Ho6TaO12 (R-3, No. 148)
functional: r²SCAN
volume: 13.3 Å³ per atom

CuZn2(AsO4)2 (P-1, No. 2)
functional: r²SCAN+U
shear modulus: 39 GPa
Young's modulus: 103 GPa

Ni4As3Se5 (R3)
functional: Meep, on r²SCAN+rVV10
wire-grid extinction ratio at 248 nm: 26.5 dB
wire-grid transmittance at 248 nm: 46 %

(1 1 1)-oriented Rh2CoAl surface (Fm-3m, No. 225)
functional: r²SCAN
surface energy: 2.51 J/m²